Calculated properties

HISS gives ordered Hg0.5Cd0.5S0.75Te0.25 [R3m, #160] a calculated Eg (direct) of 0.224 eV.

LDA gives ordered RuRh2In2.5Ga0.5 [I4mm, #107] a density of states within about 0.4 eV of the Fermi energy of 0.441 states/eV per atom.

r²SCAN gives Na2MgSbH [P4/mmm, #123] a volume per atom of 19.1 Å^3/atom.

rVV10 predicts that InGaO3 [Cmc2_1, #36] ([100] axis strained uniaxially by +1.5%) (remark: without LO-TO splitting) has a maximum zone-center phonon frequency (no LO-TO splitting) of 660 cm-1.